Calculations on one O atom captured by the Ni monovacancy in NiSi (space group Pnma) (O neighboring 3 Si, incl. Ni vacancy formation, μ_O from H₂O with H₂ as product, μ_Ni from pure Ni) with r2SCAN+rVV10 on rescaled r2SCAN geometries (remark: not checked against measurements) yield an energy of solution ΔE_sol (ZPE not included) of 2.34 eV and a solution energy E_sol with r²SCAN ZPE of 2.12 eV.
With PBEsol on r2SCAN geometries, we obtain for an extra Co atom in amorphous La2O3 (charge +2, Fermi level at mid-gap, mean over cells' lowest sites) (remark: not checked against measurements; a learned potential made the glass; the glass settled further in some cells; this method may prefer other sites) a heat of solution relative to bulk Co of 1.18 eV and a solution energy relative to a free Co atom of -4.64 eV.
With DFT-r2SCAN, we obtain for one excess Ta atom in hydrogenated a-SiCN at 39 at.% H (q = 0, average of the lowest-energy sites of the cells) (remark: not checked against measurements; the glass is a bond-switching model) a heat of solution relative to bulk Ta of 2.10 eV and a solution energy relative to a free Ta atom of -5.82 eV.
With rev-vdW-DF2 on r2SCAN+rVV10 geometries, we obtain for one H2 molecule in amorphous phase of Sc₂O₃ (deepest energy well in a single cell, centered 2.01 Å from the closest atom of the undisturbed matrix, with a closest contact of 1.98 Å between H and O) (remark: not checked against measurements; a learned potential made the glass; for the intact gas, which may also react with the glass) an E(host + dissolved gas) − E(host) − E(free gas) of 0.50 eV.
Calculations on Ge on Zr's site in ZrB2 (space group P6/mmm) (rich limits set by the pure elements or spontaneous vacancies, ignoring other compounds) with optB86b-vdW on r2SCAN geometries (remark: not checked against measurements; may not be converged with the cell's size) yield a heat of solution of bulk germanium at the Zr-rich limit of 6.12 eV and a heat of solution of bulk germanium at the B-rich limit of 2.96 eV.
With DFT-r2SCAN, we obtain for one B atom captured by the Ir monovacancy in IrO₂ (space group P4₂/mnm) (B neighboring 3 O, incl. Ir vacancy formation, μ_B from B₂H₆ with H₂ as product, μ_Ir from pure Ir) (remark: not checked against measurements) an energy of solution ΔE_sol (ZPE not included) of -1.34 eV and a ZPE-corrected solution energy of -1.63 eV.
With PBEsol on r2SCAN geometries, we obtain for Ga on N's site in TaN (space group P-6m2) (rich limits set by the pure elements or spontaneous vacancies, ignoring other compounds) (remark: not checked against measurements; may not be converged with the cell's size) a heat of solution of bulk gallium at the Ta-rich limit of 5.76 eV and a heat of solution of bulk gallium at the N-rich limit of 8.43 eV.
Calculations on one Cl atom captured by the N monovacancy in Ti₂N (space group P4₂/mnm) (Cl coordinated by 6 Ti, vacancy formation energy included, Cl referenced to Cl₂ gas and removed N to elemental N) with DFT-r2SCAN (remark: not checked against measurements) yield an energy of solution ΔE_sol (ZPE not included) of 4.15 eV and a ZPE-corrected solution energy of 4.21 eV.
Calculations on Re on Si's site in CoSi2 (space group Fm-3m) with PBEsol on r2SCAN geometries (remark: not checked against measurements) yield a Re impurity formation energy, referenced to bulk Re and bulk Si of 1.03 eV.
Calculations on a Pd_Si center in NiSi₂ (space group Fm3̄m) (Δμi ≤ 0 and vacancy E_f ≥ 0 as the only bounds on the rich limits, no limits from other compounds) with DFT-r2SCAN (remark: not checked against measurements; may not be converged with the cell's size) yield a heat of solution of bulk palladium at the Ni-rich limit of -1.37 eV and a heat of solution of bulk palladium at the Si-rich limit of -1.20 eV.
With PBEsol on r2SCAN geometries, we obtain for a Re_Nb center in Nb₄N₃ (space group I4/mmm) (most favorable crystallographically distinct site) (remark: not checked against measurements) a Re impurity formation energy, referenced to bulk Re and bulk Nb of 2.05 eV.
With DFT-r2SCAN, we obtain for an extra W atom in amorphous LaAlO3 (charge +3, Fermi level at mid-gap, mean over cells' lowest sites) (remark: not checked against measurements; a learned potential made the glass) a heat of solution relative to bulk W of 1.98 eV and a solution energy relative to a free W atom of -5.95 eV.
With r2SCAN+rVV10 on rescaled r2SCAN geometries, we obtain for one C atom captured by the W monovacancy in WSi₂ (space group I4/mmm) (C neighboring 5 Si, incl. W vacancy formation, μ_C from CH₄ with H₂ as product, μ_W from pure W) (remark: not checked against measurements; vacancy energies converge slowly with the cell's size in this crystal) an energy of solution ΔE_sol (ZPE not included) of 7.31 eV and a solution energy E_sol with r²SCAN ZPE of 6.76 eV.
Calculations on a Pt_N center in V₂N (space group P3̄1m) (lowest of the nonequivalent sites, elemental-reference or zero-vacancy-energy bounds for the rich limits, equilibrium with other compounds disregarded) with PBEsol on r2SCAN geometries (remark: not checked against measurements) yield a heat of solution of bulk platinum at the V-rich limit of 3.39 eV and a heat of solution of bulk platinum at the N-rich limit of 6.76 eV.
With PBEsol on r2SCAN geometries, we obtain for a Feᵢ center in Ta₂N (space group P3̄1m) (remark: not checked against measurements) a heat of solution of Fe from bulk iron of 4.18 eV.
With RPBE on r2SCAN geometries, we obtain for Li on Ta's site in Ta4N5 (space group I4/m) (remark: not checked against measurements) a Li impurity formation energy, referenced to bulk Li and bulk Ta of 0.06 eV.